Calculated properties

Compound, Space group, Theory, Bulk modulus [GPa]
B1 Co1 V1, "Pnma, #62", r2SCAN meta-GGA, 284
B7 Be1 Mn8 O32 Pb8, "P1, #1", r2SCAN+U, 72
Ge2 Ho1 Pd2, "I4/mmm, #139", DFT (PBE), 113
As1 Na1 Sr1, "P-62m, #189", r2SCAN meta-GGA, 37